{"compound": "CMgY₃", "space_group": "Pm3̄m", "method": "OFR2", "density of states within about 0.4 eV of the Fermi energy [states/eV per atom]": 0.981}
{"compound": "LaO₆OsRa₂", "space_group": "Fm3̄m", "system": "(110) slab, 12.2 Å film", "method": "HSEsol", "remark": "not the ground state; doubtful: this k-mesh is coarse for a metal", "CBM depth below vacuum [eV]": 2.84}
{"compound": "AlGeTe₃", "space_group": "Cmc2₁", "system": "nanosheet, 2 layers", "method": "HSE06 hybrid DFT", "density of states within about 0.2 eV of the Fermi energy [states/eV per atom]": 0.345}
{"compound": "PtSe₆Sn₂", "space_group": "C2/m", "system": "nanosheet, 1 layer", "method": "r2SCAN meta-GGA", "E_vac − E_VBM [eV]": 5.94}
{"compound": "Mo3VS6Se2", "space_group": "Pm", "system": "neutral Se vacancy (next to 1 Mo and 2 V), 24-atom cell", "method": "rev-vdW-DF2", "remark": "doubtful: the average over energy may be far from the value at the Fermi level itself, and can even change the other way", "density of states within about 0.4 eV of the Fermi energy [states/eV per atom]": 0.242}
{"compound": "Ag₄PdSr", "space_group": "P6̄m2", "method": "r2SCAN meta-GGA", "density of states within about 0.4 eV of the Fermi energy [states/eV per atom]": 0.287}
{"compound": "CoGe₄Ir₃Ti₄", "space_group": "Pm", "method": "HSE06 hybrid DFT", "calculated band gap [eV]": 0.00}
{"compound": "Sr5Au2Ga", "space_group": "Fmmm", "method": "r2SCAN+D3(BJ)-ATM", "density of states within about 0.4 eV of the Fermi energy [states/eV per atom]": 0.733}